First-principles data

4H-SiC, silicon–oxygen defect pair (Si_{C}–O_{i}), at a hexagonal (h) C lattice site, total spin moment 0 μB in the +2 charge state and 1 μB in the +1 charge state, a metastable rather than ground state in the +1 charge state; DD-r2SCAN (remark: one charge is never the lowest (negative U); such barriers missed their lab check, and real ones can be far lower); classical capture barrier from the configuration-coordinate curves (hole capture at charge +1) 0.15 eV; Marcus capture barrier (hole capture at charge +1) 0.09 eV
anatase TiO2, vacant titanium site, total magnetic moment 2 μB for q = 0 and 1 μB for q = -1, metastable configuration at q = -1; DFT (r2SCAN) (remark: one charge is never the lowest (negative U); the host also self-traps holes; from an extrapolated curve; such barriers missed their lab check, and real ones can be far lower); classical capture barrier from the configuration-coordinate curves (hole capture at charge -1) 0.01 eV; Marcus capture barrier (hole capture at charge -1) 0.00 eV
ordered Hf0.5Zr0.5O2 [Pc], tungsten–hydrogen defect pair (W_{Hf}–H_{i}), total magnetic moment 2 μB for q = -1 and 1 μB for q = -2, metastable configuration at q = -2; DFT (r2SCAN) (remark: such barriers missed their lab check, and real ones can be far lower); classical capture barrier from the configuration-coordinate curves (electron capture at charge -1) 0.07 eV
MgO [Fm-3m], Re on Mg's site, net spin 2 μB at charge +1 and 1 μB at charge 0; DD-r2SCAN (remark: the carrier changes its orbital on the way; from an extrapolated curve; such barriers missed their lab check, and real ones can be far lower); classical capture barrier from the configuration-coordinate curves (electron capture at charge +1) 0.48 eV
HfSiO4 [I4_1/amd], titanium atom occupying a hafnium lattice site, total magnetic moment 0 μB for q = 0 and 1 μB for q = -1; HISS (remark: such barriers missed their lab check, and real ones can be far lower); classical capture barrier from the configuration-coordinate curves (electron capture at charge 0) 2.43 eV; classical capture barrier from the configuration-coordinate curves (hole capture at charge -1) 2.21 eV; Marcus capture barrier (hole capture at charge -1) 1.95 eV
monoclinic HfO2, carbon–tin defect pair (C_{O}–Sn_{Hf}), on O bonded to 4 Hf at 2.20 Å on average, magnetization 2 μB per cell at charge 0 and 1 μB per cell at charge -1, not the lowest-energy form at charge 0; DD-r2SCAN (remark: one charge is never the lowest (negative U); from an extrapolated curve; such barriers missed their lab check, and real ones can be far lower); classical capture barrier from the configuration-coordinate curves (electron capture at charge 0) 1.48 eV
β-Ga2O3 [C2/m], Se on O's site, on the O site with 4 Ga neighbours at a mean 2.01 Å, net spin 1 μB at charge +5 and 0 μB at charge +4; DD-r2SCAN (remark: it has rearranged away from the named sites; one charge is never the lowest (negative U); an unsure charge correction; the host also self-traps holes; such barriers missed their lab check, and real ones can be far lower); classical capture barrier from the configuration-coordinate curves (hole capture at charge +4) 0.00 eV; Marcus capture barrier (hole capture at charge +4) 0.01 eV
alpha-Al2O3 [R-3c], Hg on Al's site, net spin 0 μB at charge -1 and 1 μB at charge -2; hybrid DFT (HSE06) (remark: such barriers missed their lab check, and real ones can be far lower); classical capture barrier from the configuration-coordinate curves (electron capture at charge -1) 0.06 eV; Marcus capture barrier (electron capture at charge -1) 0.06 eV
diamond-cubic Ge [Fd-3m], C on Ge's site next to P on Ge's site, net spin 0 μB at charge +1 and 1 μB at charge 0; DFT (r2SCAN) (remark: a lower electronic state was found; the pair isn't bound at some charges; one vibration describes it poorly; such barriers missed their lab check, and real ones can be far lower); classical capture barrier from the configuration-coordinate curves (hole capture at charge 0) 0.20 eV
rutile GeO2 [P42/mnm], Zn on Ge's site, net spin 3 μB at charge +1 and 2 μB at charge 0; DD-r2SCAN (remark: such barriers missed their lab check, and real ones can be far lower); classical capture barrier from the configuration-coordinate curves (hole capture at charge 0) 0.01 eV; Marcus capture barrier (hole capture at charge 0) 0.02 eV
wurtzite AlN [P63mc], Re on Al's site, net spin 1 μB at charge -1 and 0 μB at charge -2, in a metastable form at charge -1; hybrid DFT (HSE06) (remark: such barriers missed their lab check, and real ones can be far lower); classical capture barrier from the configuration-coordinate curves (electron capture at charge -1) 0.01 eV; Marcus capture barrier (electron capture at charge -1) 0.01 eV
wurtzite GaN, calcium–cadmium defect pair (Ca_{Ga}–Cd_{Ga}), total magnetic moment 0 μB for q = 0 and 1 μB for q = -1; DD-r2SCAN (remark: the spin is unsure; may be a broken-symmetry spin state; from an extrapolated curve; such barriers missed their lab check, and real ones can be far lower); classical capture barrier from the configuration-coordinate curves (hole capture at charge -1) 0.02 eV; Marcus capture barrier (hole capture at charge -1) 0.00 eV
zinc-blende InP, rhodium atom occupying an indium lattice site, total magnetic moment 2 μB for q = 0 and 3 μB for q = -1; DFT (r2SCAN) (remark: the spin is unsure; such barriers missed their lab check, and real ones can be far lower); classical capture barrier from the configuration-coordinate curves (electron capture at charge 0) 0.06 eV; Marcus capture barrier (electron capture at charge 0) 0.06 eV; Marcus capture barrier (hole capture at charge -1) 0.49 eV
ZnGaInO4 [P2/m], tungsten–zinc defect pair (W_{In}–Zn_{Ga}), ordered cation arrangement, at the In site with 6 O nearest neighbours, mean distance 2.19 Å, net magnetization 1 μB in charge state +1 and 2 μB in charge state 0, metastable structure in charge state +1; DD-r2SCAN (remark: such barriers missed their lab check, and real ones can be far lower); classical capture barrier from the configuration-coordinate curves (electron capture at charge +1) 0.02 eV; Marcus capture barrier (electron capture at charge +1) 0.02 eV; Marcus capture barrier (hole capture at charge 0) 1.39 eV
zinc-blende SiGe [F-43m], B on Si's site next to a vacancy of Si, an ordered alloy, net spin 1 μB at charge 0 and 2 μB at charge -1; DFT (r2SCAN) (remark: the spin is unsure; the carrier changes its orbital on the way; from an extrapolated curve; such barriers missed their lab check, and real ones can be far lower); classical capture barrier from the configuration-coordinate curves (electron capture at charge 0) 0.80 eV; classical capture barrier from the configuration-coordinate curves (hole capture at charge -1) 0.34 eV
zinc-blende CdTe [F-43m], Ru on Cd's site, net spin 3 μB at charge +1 and 4 μB at charge 0, in a metastable form at charge +1; HISS (remark: a lower electronic state was found; one charge would lose its carrier to a band; from an extrapolated curve; such barriers missed their lab check, and real ones can be far lower); classical capture barrier from the configuration-coordinate curves (hole capture at charge 0) 0.06 eV; Marcus capture barrier (hole capture at charge 0) 0.06 eV
Si-I, antimony–carbon defect pair (Sb_{Si}–C_{i}), total magnetic moment 1 μB for q = 0 and 0 μB for q = -1; hybrid DFT (HSE06) (remark: such barriers missed their lab check, and real ones can be far lower); classical capture barrier from the configuration-coordinate curves (electron capture at charge 0) 0.02 eV; Marcus capture barrier (electron capture at charge 0) 0.01 eV; Marcus capture barrier (hole capture at charge -1) 1.03 eV
monoclinic ZrO2 [P2_1/c], iron atom occupying a zirconium lattice site, total magnetic moment 6 μB for q = +2 and 5 μB for q = +1; DFT (r2SCAN) (remark: the spin is unsure; one charge would lose its carrier to a band; the host also self-traps holes; from an extrapolated curve; such barriers missed their lab check, and real ones can be far lower); classical capture barrier from the configuration-coordinate curves (hole capture at charge +1) 0.28 eV; Marcus capture barrier (hole capture at charge +1) 0.27 eV
β-Si3N4 [P6_3/m], aluminum–carbon defect pair (Al_{Si}–C_{Si}), total magnetic moment 1 μB for q = -2 and 0 μB for q = -3; DFT (r2SCAN) (remark: the pair isn't bound at some charges; such barriers missed their lab check, and real ones can be far lower); classical capture barrier from the configuration-coordinate curves (electron capture at charge -2) 0.18 eV; Marcus capture barrier (electron capture at charge -2) 0.12 eV; Marcus capture barrier (hole capture at charge -3) 0.71 eV
sinoite (Si2N2O), interstitial hydrogen, total magnetic moment 1 μB for q = 0 and 0 μB for q = -1; HISS (remark: one charge is never the lowest (negative U); one vibration describes it poorly; the carrier moves to other atoms on the way, and a lower barrier may exist; such barriers missed their lab check, and real ones can be far lower); classical capture barrier from the configuration-coordinate curves (hole capture at charge -1) 0.72 eV; Marcus capture barrier (hole capture at charge -1) 0.18 eV
wurtzite ZnO [P6_3mc], platinum atom occupying a zinc lattice site, total magnetic moment 1 μB for q = +1 and 0 μB for q = 0; DD-r2SCAN (remark: the spin is unsure; from an extrapolated curve; such barriers missed their lab check, and real ones can be far lower); classical capture barrier from the configuration-coordinate curves (hole capture at charge 0) 0.32 eV
alpha-quartz SiO2 [P3_221], vacancy–hydrogen defect pair (Va_{O}–H_{i}), total magnetic moment 1 μB for q = 0 and 0 μB for q = -1, metastable configuration at q = 0; HISS (remark: one charge is never the lowest (negative U); one vibration describes it poorly; such barriers missed their lab check, and real ones can be far lower); classical capture barrier from the configuration-coordinate curves (electron capture at charge 0) 0.03 eV; Marcus capture barrier (electron capture at charge 0) 0.02 eV
zinc-blende AlAs, vacant arsenic site, total magnetic moment 0 μB for q = +3 and 1 μB for q = +2; HISS (remark: one charge is never the lowest (negative U); such barriers missed their lab check, and real ones can be far lower); classical capture barrier from the configuration-coordinate curves (hole capture at charge +2) 0.00 eV; Marcus capture barrier (hole capture at charge +2) 0.01 eV
3C-GaP, silver atom occupying a gallium lattice site, total magnetic moment 3 μB for q = +1 and 2 μB for q = 0; hybrid DFT (HSE06) (remark: the spin is unsure; such barriers missed their lab check, and real ones can be far lower); classical capture barrier from the configuration-coordinate curves (hole capture at charge 0) 0.03 eV; Marcus capture barrier (hole capture at charge 0) 0.03 eV